Simulation summary

Ca2Al2S5 in No. 46 by r2SCAN => wavenumber of the lowest-lying optical phonon at the Brillouin zone centre (negative if imaginary) 38.28 cm-1, direction-averaged optical dielectric constant 5.117, n∞ (orientational average) 2.262
AgCu2I4 in No. 111, (001) plane strained biaxially by -2.4% by r2SCAN (remark: doubtful: the average over energy may be far from the value at the Fermi level itself, and can even change the other way) => DOS within ~0.2 eV of EF 0.748 states/eV per atom
MgZrGa6 in P4/mmm by r2SCAN => ρph(300 K) in the ab plane 21.05 micro-ohm cm, phonon-induced electrical resistivity in the c direction at 300 K 20.11 micro-ohm cm, e-ph coupling constant 0.660, electron mean free path λ (300 K) 6.112 nm
Cu2TeS in No. 36 by PET-OMAD-S (machine-learned potential) => B0 60 GPa